DFT results

| crystal | space group | method | energy of mixing from Mg3AlGaO6 and Mg3AlScO6 in the R3m structure [meV/atom] |
|---|---|---|---|
| GaScAl2Mg6O12 | Pm | PBEsol | -3.242 |